When V$_{3}$Mn (space group Cmcm, orthorhombic) is calculated with r²SCAN, the interband part of Im ε(ω) at a photon energy of 3 eV is 25 and the interband part of Im ε(ω) at a photon energy of 5 eV is 10. When Ta$_{4}$WMn$_{5}$ (space group P4/mmm, tetragonal) is calculated with r²SCAN, the interband part of Im ε(ω) at a photon energy of 3 eV is 30 and the interband part of Im ε(ω) at a photon energy of 5 eV is 17.